Calculated properties

Ti5Si3C in P63/mcm | r2SCAN meta-GGA | share of the equilibrium shape on {0001} 1 %
Ir2CaNaO6 in Pmmn | r2SCAN meta-GGA | density 8.01 g/cm³ | energy above competing phases 22 meV/atom | cohesive energy 4.99 eV/atom | states at Fermi level 0.33 per eV per atom
ZrBiBaKO6 in F-43m | DFT (PBEsol) | volume 14.5 Å³/atom
Os3Mn2Si in P-62m | r2SCAN meta-GGA | energy of formation -0.07 eV/atom
Ca2Gd3Bi3TeO13 in C2/m | r2SCAN meta-GGA | shear modulus 17 GPa | Young's modulus 46 GPa
NiMn3O8·4H2O in P-1 | r2SCAN+rVV10 | volume 9.5 Å³/atom
ilmenite-type MgGeO3, (0001) face | r2SCAN+rVV10 | semilocal electron affinity 1.07 eV | semilocal ionisation energy 5.92 eV
BiKSi2O4 in P-3m1 | r2SCAN meta-GGA | density 3.82 g/cm³ | energy above competing phases 69 meV/atom | cohesive energy 5.31 eV/atom | states at Fermi level 0.11 per eV per atom